First-principles data

[r²SCAN] Pb3(AsO4)2 (space group C2, no. 5): ρ_calc = 7.45 g/cc, formation energy with respect to competing phases = -65 meV per atom, cohesive energy = 4.29 eV/atom; vs experimental value: Pb3(AsO4)2 (phase not stated): density 7.8 g/cm³ (given as specific gravity)
[r²SCAN] Tl2Cu11Se7 (space group I4/mmm, no. 139): ρ_calc = 7.51 g/cc, formation energy with respect to competing phases = 84 meV per atom, cohesive energy = 3.38 eV/atom, electronic DOS g(E_F) = 0.31 per eV per atom
[r²SCAN] rhombohedral YOCl: ρ_calc = 3.90 g/cc, formation energy with respect to competing phases = -101 meV per atom, cohesive energy = 6.19 eV/atom
[r²SCAN] KAg3S2 (space group C2/m, no. 12): ρ_calc = 5.30 g/cc, formation energy with respect to competing phases = 21 meV per atom, cohesive energy = 3.05 eV/atom
[r²SCAN] tetragonal GeAs: ρ_calc = 6.01 g/cc, formation energy with respect to competing phases = 149 meV per atom, cohesive energy = 3.29 eV/atom, electronic DOS g(E_F) = 0.24 per eV per atom; vs experimental value: density 6.1 g/cm³ (tetragonal high-pressure phase (distorted NaCl), quenched, X-ray density)
[r²SCAN] Dy5Pd2In (space group P2_12_12_1, no. 19): ρ_calc = 9.16 g/cc, formation energy with respect to competing phases = 57 meV per atom, electronic DOS g(E_F) = 0.85 per eV per atom
[r²SCAN] Eu2YO4Br (space group R-3m, no. 166): ρ_calc = 6.49 g/cc, formation energy with respect to competing phases = 83 meV per atom, cohesive energy = 5.76 eV/atom
[r²SCAN] La3Pt3In3H2 (space group P-62m, no. 189): ρ_calc = 10.08 g/cc, cohesive energy = 4.63 eV/atom, electronic DOS g(E_F) = 0.633 per eV per atom
[GGA-PBE] BaZrRh5As2 (space group P4/mmm): ρ_calc = 8.81 g/cc, cohesive energy = 5.54 eV/atom, electronic DOS g(E_F) = 0.66 per eV per atom
[GGA-PBE] Cs4Au7Sn2 (space group R-3m): ρ_calc = 8.34 g/cc, formation energy with respect to competing phases = -78 meV per atom, cohesive energy = 2.72 eV/atom, electronic DOS g(E_F) = 0.28 per eV per atom
[r²SCAN] Mg2Rh3Ir3C (space group R3m, no. 160): ρ_calc = 12.80 g/cc, formation energy with respect to competing phases = 22 meV per atom, cohesive energy = 5.67 eV/atom, electronic DOS g(E_F) = 0.54 per eV per atom
[r²SCAN] chalcopyrite MgSiAs2: ρ_calc = 3.59 g/cc
[r²SCAN] Sm2Bi4O9 (space group P2/m): ρ_calc = 8.10 g/cc, formation energy with respect to competing phases = 13 meV per atom
[r2SCAN+rVV10] ScAlCO (space group R-3m, no. 166): ρ_calc = 3.59 g/cc, formation energy with respect to competing phases = 15 meV per atom, cohesive energy = 6.58 eV/atom
[r²SCAN] spinel ZnGa2O4 (space group Fd-3m): ρ_calc = 6.18 g/cc, formation energy with respect to competing phases = -54 meV per atom, cohesive energy = 4.66 eV/atom; vs experimental value: density 6.1544 g/cm³
[r²SCAN] CaPtAl4Si2 (space group P-3m1, no. 164): ρ_calc = 4.20 g/cc, cohesive energy = 4.52 eV/atom, electronic DOS g(E_F) = 0.225 per eV per atom
[r2SCAN+rVV10] ZnBeS2 (space group I-42d, no. 122): ρ_calc = 3.45 g/cc, formation energy with respect to competing phases = 11 meV per atom, cohesive energy = 4.03 eV/atom
[r²SCAN] full-Heusler Co2FeGe: ρ_calc = 8.83 g/cc, formation energy with respect to competing phases = -23 meV per atom, cohesive energy = 4.69 eV/atom, electronic DOS g(E_F) = 0.15 per eV per atom
[r²SCAN] Ca5Pd2Sb (space group I4/mcm, no. 140): ρ_calc = 3.98 g/cc, formation energy with respect to competing phases = 24 meV per atom, cohesive energy = 3.41 eV/atom, electronic DOS g(E_F) = 0.46 per eV per atom
[r2SCAN+rVV10] Au2HfAl (space group Fm-3m, no. 225): ρ_calc = 14.17 g/cc, formation energy with respect to competing phases = 44 meV per atom, cohesive energy = 5.04 eV/atom, electronic DOS g(E_F) = 0.26 per eV per atom
[r2SCAN+rVV10] RbGeCl3 (space group R3c, no. 161): ρ_calc = 2.97 g/cc, cohesive energy = 3.31 eV/atom
[r2SCAN+rVV10] Li3SrAlS4 (space group I222, no. 23): ρ_calc = 2.53 g/cc, cohesive energy = 4.17 eV/atom
[r2SCAN+rVV10] K2AgP (space group Cmcm, no. 63): ρ_calc = 3.29 g/cc, formation energy with respect to competing phases = -45 meV per atom, cohesive energy = 2.58 eV/atom
[r²SCAN] LaTeI (space group P2_1/c, no. 14): ρ_calc = 5.38 g/cc, formation energy with respect to competing phases = 20 meV per atom, cohesive energy = 4.30 eV/atom